Simulation summary

Compound & System & Functional & Remark & Result \\
\hline
hydrogen abstraction from H2O2* by acac*, yielding OOH* and Hacac*, on Ir(111) & Hacac: acetylacetone (enol), acac: acetylacetonate & harmonic transition-state theory on r2SCAN+rVV10//rev-vdW-DF2 & the same calculation in rev-vdW-DF2 missed its lab check on barriers; a lower minimum lies just before the saddle & log10 of the site-normalized forward rate constant in s⁻¹ at unit coverages, 200 °C 12.3; log10 of the site-normalized forward rate constant in s⁻¹ at unit coverages, 300 °C 12.5; log10 of the site-normalized forward rate constant in s⁻¹ at unit coverages, 400 °C 12.6 \\
the reaction Mo(Cp)* → Mo* + (Cp)* on Mo(110) & - & harmonic transition-state theory on rev-vdW-DF2 & this method missed its lab check on barriers & log10 of the forward rate constant in s⁻¹ at 200 °C 11.0; log10 of the forward rate constant in s⁻¹ at 300 °C 11.3; log10 of the forward rate constant in s⁻¹ at 400 °C 11.5; 300 °C reverse rate constant per site at unit coverages, log10(k/s⁻¹) 11.1 \\
decomposition of adsorbed CH2C to adsorbed CH2 and adsorbed atomic carbon on the Rh(111) surface & - & harmonic transition-state theory on RPBE//rev-vdW-DF2 & - & log10 of the forward rate constant in s⁻¹ at 200 °C -3.9; log10 of the forward rate constant in s⁻¹ at 300 °C -1.0; log10 of the forward rate constant in s⁻¹ at 400 °C 1.1; 300 °C reverse rate constant per site at unit coverages, log10(k/s⁻¹) 3.5 \\
SiH* → H* + Si* on O-precovered Ru(0001) (11.8 O/nm²) & supercell area of 1.02 nm² & harmonic transition-state theory on RPBE//rev-vdW-DF2 & the barrier may be too high, as the path starts above the reactants' lowest state & log10 of the forward rate constant in s⁻¹ at 200 °C 6.3; log10 of the forward rate constant in s⁻¹ at 300 °C 7.6; log10 of the forward rate constant in s⁻¹ at 400 °C 8.5; 300 °C reverse rate constant per site at unit coverages, log10(k/s⁻¹) 11.6 \\
the reaction SiCl3CH3* → CH3* + SiCl3* on W(110) & - & harmonic transition-state theory on RPBE//rev-vdW-DF2 & the path may rise further; only an estimate, as no saddle converged; further bonds break past the saddle; the reactant is unbound in this method, so this means little & log10 of the forward rate constant in s⁻¹ at 200 °C 10.7; log10 of the forward rate constant in s⁻¹ at 300 °C 11.0; log10 of the forward rate constant in s⁻¹ at 400 °C 11.1 \\
loss of one H atom from adsorbed CH3CH(CH3)NCCH2 to the Ni/Si-terminated NiSi(111) surface, leaving CH3C(CH3)NCCH2* and H* & - & harmonic transition-state theory on rev-vdW-DF2 & this method missed its lab check on barriers & log10 of the forward rate constant in s⁻¹ at 200 °C 3.6; log10 of the forward rate constant in s⁻¹ at 300 °C 5.4; log10 of the forward rate constant in s⁻¹ at 400 °C 6.6; 300 °C reverse rate constant per site at unit coverages, log10(k/s⁻¹) 5.4; common logarithm of the reaction probability per molecule striking the surface from the gas at 300 °C 0.0 \\
elementary step SiH2CH3* + * → SiHCH3* + H* on tetragonal WSi2(112) with Si termination & - & harmonic transition-state theory on rev-vdW-DF2 & this method missed its lab check on barriers; the saddle has no imaginary mode on a rigid slab & log10 of the forward rate constant in s⁻¹ at 200 °C 9.5; log10 of the forward rate constant in s⁻¹ at 300 °C 9.8; log10 of the forward rate constant in s⁻¹ at 400 °C 10.1; 300 °C reverse rate constant per site at unit coverages, log10(k/s⁻¹) 7.0 \\
reaction Co(EtCp)2* → Co(cyclo[C(CHCH3)CHCHCHCH])(EtCp)* + H* on Al/Co-terminated CoAl(110) & - & harmonic transition-state theory on optB88-vdW//rev-vdW-DF2 & the same calculation in rev-vdW-DF2 missed its lab check on barriers & log10 of the forward rate constant in s⁻¹ at 200 °C 6.7; log10 of the forward rate constant in s⁻¹ at 300 °C 7.9; log10 of the forward rate constant in s⁻¹ at 400 °C 8.7; 300 °C reverse rate constant per site at unit coverages, log10(k/s⁻¹) 2.7; common logarithm of the reaction probability per molecule striking the surface from the gas at 300 °C 0.0 \\
the reaction MoBr2* + H* → MoBr* + HBr* on Si-terminated tetragonal MoSi2(112) & - & harmonic transition-state theory on rev-vdW-DF2 & this method missed its lab check on barriers & log10 of the site-normalized forward rate constant in s⁻¹ at unit coverages, 200 °C -6.6; log10 of the site-normalized forward rate constant in s⁻¹ at unit coverages, 300 °C -3.1; log10 of the site-normalized forward rate constant in s⁻¹ at unit coverages, 400 °C -0.7; 300 °C reverse rate constant per site at unit coverages, log10(k/s⁻¹) 10.8 \\
MoO(NH)Cl2* + H* → MoO(NH)Cl* + HCl* on the Mo/N-terminated β-Mo2N(001) surface & - & harmonic transition-state theory on rev-vdW-DF2 & this method missed its lab check on barriers; the program warned about an electronic state; only an estimate, as no saddle converged & log10 of the site-normalized forward rate constant in s⁻¹ at unit coverages, 200 °C -12.3; log10 of the site-normalized forward rate constant in s⁻¹ at unit coverages, 300 °C -7.7; log10 of the site-normalized forward rate constant in s⁻¹ at unit coverages, 400 °C -4.4; 300 °C reverse rate constant per site at unit coverages, log10(k/s⁻¹) 11.2 \\
the reaction Al(CH3)3Cl* + RuCl3* → Al(CH3)2Cl* + Ru(CH3)Cl3* on Al-terminated RuAl(100) & - & harmonic transition-state theory on RPBE//rev-vdW-DF2 & an adsorbate has partly split; a bond is so stretched that an adsorbate may be little more than its pieces; close to its periodic image, so may depend on the cell's size; the barrier may be far too high, as the path may not begin at the reactant's lowest pose; only an estimate, as no saddle converged & log10 of the site-normalized forward rate constant in s⁻¹ at unit coverages, 200 °C -4.7; log10 of the site-normalized forward rate constant in s⁻¹ at unit coverages, 300 °C -1.9; log10 of the site-normalized forward rate constant in s⁻¹ at unit coverages, 400 °C 0.1 \\
loss of one Cl atom from adsorbed Ti(NH2)Cl3 to the N/Ti-terminated TiN(100) surface, leaving Ti(NH2)Cl2* and Cl* & - & harmonic transition-state theory on r2SCAN+rVV10//rev-vdW-DF2 & the same calculation in rev-vdW-DF2 missed its lab check on barriers & log10 of the forward rate constant in s⁻¹ at 200 °C 0.2; log10 of the forward rate constant in s⁻¹ at 300 °C 2.5; log10 of the forward rate constant in s⁻¹ at 400 °C 4.1; 300 °C reverse rate constant per site at unit coverages, log10(k/s⁻¹) 10.8 \\
loss of one H atom from adsorbed AlH3 to the Al/Ni-terminated NiAl(110) surface, leaving AlH2* and H* & - & harmonic transition-state theory on RPBE//rev-vdW-DF2 & - & log10 of the forward rate constant in s⁻¹ at 200 °C 13.0; log10 of the forward rate constant in s⁻¹ at 300 °C 13.1; log10 of the forward rate constant in s⁻¹ at 400 °C 13.1; 300 °C reverse rate constant per site at unit coverages, log10(k/s⁻¹) 10.6; common logarithm of the reaction probability per molecule striking the surface from the gas at 300 °C 0.0 \\
CCN* → CN* + C* reaction on aluminum-terminated θ-CuAl2(001) & - & harmonic transition-state theory on rev-vdW-DF2 & this method missed its lab check on barriers; the surface itself rearranges & log10 of the forward rate constant in s⁻¹ at 200 °C -7.2; log10 of the forward rate constant in s⁻¹ at 300 °C -3.7; log10 of the forward rate constant in s⁻¹ at 400 °C -1.2 \\
SiI(ads) + H(ads) → HI(ads) + Si(ads) on Si-terminated NiSi2(111) & - & harmonic transition-state theory on optB88-vdW//rev-vdW-DF2 & the same calculation in rev-vdW-DF2 missed its lab check on barriers & log10 of the site-normalized forward rate constant in s⁻¹ at unit coverages, 200 °C 3.2; log10 of the site-normalized forward rate constant in s⁻¹ at unit coverages, 300 °C 4.8; log10 of the site-normalized forward rate constant in s⁻¹ at unit coverages, 400 °C 6.0; 300 °C reverse rate constant per site at unit coverages, log10(k/s⁻¹) 12.5 \\
conversion of SiCl* + H* to HCl* + Si* over PtSi(011) with Si termination (b the shortest axis, c the longest) & - & harmonic transition-state theory on rev-vdW-DF2 & this method missed its lab check on barriers & log10 of the site-normalized forward rate constant in s⁻¹ at unit coverages, 200 °C -5.3; log10 of the site-normalized forward rate constant in s⁻¹ at unit coverages, 300 °C -2.1; log10 of the site-normalized forward rate constant in s⁻¹ at unit coverages, 400 °C 0.2; 300 °C reverse rate constant per site at unit coverages, log10(k/s⁻¹) 11.0 \\
reaction Si(CH3)(OC(CH3)(CHC(CH3)(O)))* → acac* + SiCH3* on Ni(111) & acac: acetylacetonate & harmonic transition-state theory on r2SCAN+rVV10//rev-vdW-DF2 & the same calculation in rev-vdW-DF2 missed its lab check on barriers; the saddle has no imaginary mode on a rigid slab & log10 of the forward rate constant in s⁻¹ at 200 °C 5.8; log10 of the forward rate constant in s⁻¹ at 300 °C 7.0; log10 of the forward rate constant in s⁻¹ at 400 °C 7.8; 300 °C reverse rate constant per site at unit coverages, log10(k/s⁻¹) 8.2 \\
TaF5* + H* → TaF4* + HF* on the N-terminated ε-TaN(10-11) surface & - & harmonic transition-state theory on r2SCAN+rVV10//rev-vdW-DF2 & the same calculation in rev-vdW-DF2 missed its lab check on barriers; a lower path, on which other bonds change too, may exist; only an estimate, as no saddle converged; a reactant or product has no intact minimum & log10 of the site-normalized forward rate constant in s⁻¹ at unit coverages, 200 °C -18.8; log10 of the site-normalized forward rate constant in s⁻¹ at unit coverages, 300 °C -13.1; log10 of the site-normalized forward rate constant in s⁻¹ at unit coverages, 400 °C -9.1 \\
CH2* decomposition to CH* + H* on the Si termination of C49-TiSi2(021) in the a < c < b cell setting & - & harmonic transition-state theory on r2SCAN+rVV10//rev-vdW-DF2 & the same calculation in rev-vdW-DF2 missed its lab check on barriers & log10 of the forward rate constant in s⁻¹ at 200 °C 5.2; log10 of the forward rate constant in s⁻¹ at 300 °C 6.6; log10 of the forward rate constant in s⁻¹ at 400 °C 7.5; 300 °C reverse rate constant per site at unit coverages, log10(k/s⁻¹) 1.8 \\
SiHCl_ad → SiH_ad + Cl_ad on δ-Ni2Si (100) (Ni-terminated, axes b < a < c) & - & harmonic transition-state theory on RPBE//rev-vdW-DF2 & - & log10 of the forward rate constant in s⁻¹ at 200 °C 8.6; log10 of the forward rate constant in s⁻¹ at 300 °C 9.3; log10 of the forward rate constant in s⁻¹ at 400 °C 9.8; 300 °C reverse rate constant per site at unit coverages, log10(k/s⁻¹) 9.4 \\
loss of one H atom from adsorbed CH3CHC to the Al/Sc-terminated Al3Sc(111) surface, leaving CH2CHC* and H* & - & harmonic transition-state theory on rev-vdW-DF2 & this method missed its lab check on barriers & log10 of the forward rate constant in s⁻¹ at 200 °C 5.9; log10 of the forward rate constant in s⁻¹ at 300 °C 6.9; log10 of the forward rate constant in s⁻¹ at 400 °C 7.7; 300 °C reverse rate constant per site at unit coverages, log10(k/s⁻¹) 8.8 \\
surface reaction SiI(CH3)3_ads → SiI(CH3)2_ads + CH3_ads over Cu(111) & - & harmonic transition-state theory on r2SCAN+rVV10//rev-vdW-DF2 & the same calculation in rev-vdW-DF2 missed its lab check on barriers; only an estimate, as no saddle converged & log10 of the forward rate constant in s⁻¹ at 200 °C 1.9; log10 of the forward rate constant in s⁻¹ at 300 °C 3.6; log10 of the forward rate constant in s⁻¹ at 400 °C 4.8; common logarithm of the reaction probability per molecule striking the surface from the gas at 300 °C -5.4 \\
cyclo[CH2CH2CH2CH2CH2CH2CHCH]* → cyclo[CH2CH2CH2CHCH2CH2CHCH]* + H* on Si-terminated IrSi(011) (b < a < c) & - & harmonic transition-state theory on r2SCAN+rVV10//rev-vdW-DF2 & the same calculation in rev-vdW-DF2 missed its lab check on barriers & log10 of the forward rate constant in s⁻¹ at 200 °C -4.5; log10 of the forward rate constant in s⁻¹ at 300 °C -1.5; log10 of the forward rate constant in s⁻¹ at 400 °C 0.6; 300 °C reverse rate constant per site at unit coverages, log10(k/s⁻¹) -6.1; common logarithm of the reaction probability per molecule striking the surface from the gas at 300 °C -5.3 \\
CH3Cl(a) → CH3(a) + Cl(a) on the Si-terminated (110) face of Mo3Si & - & harmonic transition-state theory on rev-vdW-DF2 & this method missed its lab check on barriers & log10 of the forward rate constant in s⁻¹ at 200 °C 3.0; log10 of the forward rate constant in s⁻¹ at 300 °C 4.6; log10 of the forward rate constant in s⁻¹ at 400 °C 5.8; 300 °C reverse rate constant per site at unit coverages, log10(k/s⁻¹) -6.6; common logarithm of the reaction probability per molecule striking the surface from the gas at 300 °C -6.5 \\
*Si3H8 + *Cl → *SiH3SiH2SiH2 + *HCl over Si-terminated TiSi(210) (cell axes b < c < a) & - & harmonic transition-state theory on RPBE//rev-vdW-DF2 & an adsorbate has partly split; a lower path, on which other bonds change too, may exist & log10 of the site-normalized forward rate constant in s⁻¹ at unit coverages, 200 °C -2.7; log10 of the site-normalized forward rate constant in s⁻¹ at unit coverages, 300 °C 0.2; log10 of the site-normalized forward rate constant in s⁻¹ at unit coverages, 400 °C 2.1; 300 °C reverse rate constant per site at unit coverages, log10(k/s⁻¹) 7.5 \\
reaction tmeda* + O* → CH3N(CH3)CH2CHN(CH3)CH3* + OH* on Co(0001) & tmeda: tetramethylethylenediamine & harmonic transition-state theory on RPBE//rev-vdW-DF2 & a lower path, on which other bonds change too, may exist & log10 of the site-normalized forward rate constant in s⁻¹ at unit coverages, 200 °C -3.0; log10 of the site-normalized forward rate constant in s⁻¹ at unit coverages, 300 °C -0.2; log10 of the site-normalized forward rate constant in s⁻¹ at unit coverages, 400 °C 1.7; 300 °C reverse rate constant per site at unit coverages, log10(k/s⁻¹) 1.3 \\
reaction Mo(N(CH3)2)2* + H* → Mo(N(CH3)2)* + HN(CH3)2* on Si-terminated Mo5Si3(110) & - & harmonic transition-state theory on rev-vdW-DF2 & this method missed its lab check on barriers; the saddle is only one stage's, and another may be higher; DFT didn't follow the whole path & log10 of the site-normalized forward rate constant in s⁻¹ at unit coverages, 200 °C 2.5; log10 of the site-normalized forward rate constant in s⁻¹ at unit coverages, 300 °C 4.5; log10 of the site-normalized forward rate constant in s⁻¹ at unit coverages, 400 °C 5.9; 300 °C reverse rate constant per site at unit coverages, log10(k/s⁻¹) 7.7 \\
elementary step cyclo[CH2CH2CH2CHCH]* → cyclo[CH2CH2CHCHCH]* + H* on the Co/Si-terminated CoSi2(110) surface & - & harmonic transition-state theory on RPBE//rev-vdW-DF2 & - & log10 of the forward rate constant in s⁻¹ at 200 °C 3.3; log10 of the forward rate constant in s⁻¹ at 300 °C 5.0; log10 of the forward rate constant in s⁻¹ at 400 °C 6.2; 300 °C reverse rate constant per site at unit coverages, log10(k/s⁻¹) 10.4; common logarithm of the reaction probability per molecule striking the surface from the gas at 300 °C -9.8 \\
Hf(HCl)NCl2(ads) → HfNCl2(ads) + HCl(ads) on mixed-terminated (Hf/N) HfN(100) & - & harmonic transition-state theory on RPBE//rev-vdW-DF2 & freeing the products takes more than this barrier; a reactant or product has no intact minimum & log10 of the forward rate constant in s⁻¹ at 200 °C 12.5; log10 of the forward rate constant in s⁻¹ at 300 °C 12.5; log10 of the forward rate constant in s⁻¹ at 400 °C 12.5 \\
reaction H2* → 2 H* on Al-terminated γ-TiAl(110) & - & harmonic transition-state theory on optB88-vdW//rev-vdW-DF2 & the same calculation in rev-vdW-DF2 missed its lab check on barriers; a lower path, on which other bonds change too, may exist & log10 of the forward rate constant in s⁻¹ at 200 °C 0.8; log10 of the forward rate constant in s⁻¹ at 300 °C 2.4; log10 of the forward rate constant in s⁻¹ at 400 °C 3.4; 300 °C reverse rate constant per site at unit coverages, log10(k/s⁻¹) -3.4; common logarithm of the reaction probability per molecule striking the surface from the gas at 300 °C -9.2 \\
reaction AlH(Cp)* → Al(Cp)* + H* on Al-terminated Al3Ta(110) & - & harmonic transition-state theory on r2SCAN+rVV10//rev-vdW-DF2 & the same calculation in rev-vdW-DF2 missed its lab check on barriers; the saddle is mainly another motion than the bond's breaking & log10 of the forward rate constant in s⁻¹ at 200 °C 5.9; log10 of the forward rate constant in s⁻¹ at 300 °C 7.2; log10 of the forward rate constant in s⁻¹ at 400 °C 8.2 \\
reaction Ru(Me-amd)2(CO)2* → Ru(Me-amd)2(CO)* + CO* on Ru/Si-terminated CsCl-type RuSi(110) & Me-amd: N,N'-dimethylacetamidinate & harmonic transition-state theory on RPBE//rev-vdW-DF2 & no saddle, as the path falls straight to the products; the reactant is unbound in this method, so this means little & log10 of the forward rate constant in s⁻¹ at 200 °C -4.4; log10 of the forward rate constant in s⁻¹ at 300 °C -1.9; log10 of the forward rate constant in s⁻¹ at 400 °C -0.1 \\